Computed values

The reaction MoCl5 → MoCl4* + Cl* at a full inhibitor layer of phenylphosphonic acid (bound by PhPO3H2 + OH* → PC6H6O3* + H2O; 3.6 per nm²), less one molecule per cell, on a-Al2O3 with a surface OH coverage of 7.2 per nm² (supercell area of 1.11 nm²) was studied in r²SCAN+rVV10 (remark: an unconfirmed saddle; one patch of a glass that a learned potential made; the reference layer relaxed to a lower form; the slab has a lower form), where its Bader charge on the reacting Al atom in the transition state equals 2.57 e, its Bader charge on the reacting O atom in the transition state equals -1.29 e, its Bader charge on the reacting Mo atom in the transition state equals 2.21 e and its Bader charge on the reacting Cl atom in the transition state equals -0.62 e.

Within r²SCAN+rVV10, the reaction [C4H9S]* + HfCl4 → Cl* + [C4H9S]HfCl3 at a full inhibitor layer of butanethiol (bound by BuSH → C4H9S* + ½ H2; 6.5 per nm²) on bare NiAl(110) (0.92 nm² cell) (remark: an inhibitor lifts off the surface, over an unknown barrier; an unconfirmed saddle) is found to have a Bader charge on the reacting Al atom in the transition state of 1.97 e, a Bader charge on the reacting S atom in the transition state of -0.57 e, a Bader charge on the reacting Hf atom in the transition state of 2.32 e and a Bader charge on the reacting Cl atom in the transition state of -0.81 e.